Computed values

SrCa5Ga6 [Cmmm] by r²SCAN => electrons per atom (filled shells, Ga 4s) 1.6, band centre from the Fermi level (filled shells, Ga 4s) -5.83 eV, electrons per atom (filled shells, Ga 4p) 2.7, band centre from the Fermi level (filled shells, Ga 4p) -1.42 eV
Zr3Co2CuAl3 [P-62m] by r²SCAN => electrons per atom (filled shells, Al 3p) 2.5, band centre from the Fermi level (filled shells, Al 3p) -2.94 eV
PdCuGa5 [C2/c] by r²SCAN => electrons per atom (filled shells, Ga 4p) 2.0, band centre from the Fermi level (filled shells, Ga 4p) -3.95 eV
Mn3Ga2Cl8 [C2/m] by r2SCAN+U+rVV10 => electrons per atom (filled shells, Mn 3d) 5.2, band centre from the valence band top (filled shells, Mn 3d) -3.21 eV, electrons per atom (filled shells, Ga 4s) 2.0, band centre from the valence band top (filled shells, Ga 4s) -2.58 eV, electrons per atom (filled shells, Ga 4p) 0.8, electrons per atom (filled shells, Cl 3p) 5.6
K2WO3S [C2/m] by r²SCAN => electrons per atom (filled shells, K 3p) 6.0, band centre from the valence band top (filled shells, K 3p) -12.05 eV, electrons per atom (filled shells, W 5d) 3.5, band centre from the valence band top (filled shells, W 5d) -3.86 eV, electrons per atom (filled shells, O 2p) 4.8, band centre from the valence band top (filled shells, O 2p) -2.66 eV
rhombohedral EuMo6S8 by r²SCAN => electrons per atom (filled shells, Eu 5d) 1.4, electrons per atom (filled shells, Eu 4f) 6.7, band centre from the Fermi level (filled shells, Eu 4f) -0.50 eV, electrons per atom (filled shells, Mo 4d) 5.1, band centre from the Fermi level (filled shells, Mo 4d) -2.63 eV, electrons per atom (filled shells, S 3p) 4.5
CsTlWS4 [P21/m] by r2SCAN+rVV10 => electrons per atom (filled shells, S 3p) 4.6, band centre from the valence band top (filled shells, S 3p) -1.85 eV
Ca2Cu4In3 [Cmce] by r²SCAN => electrons per atom (filled shells, Cu 3d) 9.8, band centre from the Fermi level (filled shells, Cu 3d) -3.14 eV, electrons per atom (filled shells, In 5s) 1.3, band centre from the Fermi level (filled shells, In 5s) -5.77 eV, electrons per atom (filled shells, In 5p) 2.8, band centre from the Fermi level (filled shells, In 5p) -2.62 eV